1. TiN(100) (clean surface), tricarbonyl(cycloheptatriene)molybdenum adsorbed, 1.16 nm² of surface per supercell: r2SCAN+rVV10 (remark: the adsorbed molecule has a nearly broken bond) shortest Mo–N distance between the molecule and the surface (Mo in the molecule, N in the surface) 2.10 Å, shortest C–Ti distance between the molecule and the surface (C in the molecule, Ti in the surface) 2.57 Å, adsorption-induced elongation of the molecule's longest-stretched Mo-C bond 92 %, net molecular charge in the adsorbed state (Bader partitioning) -1.02 e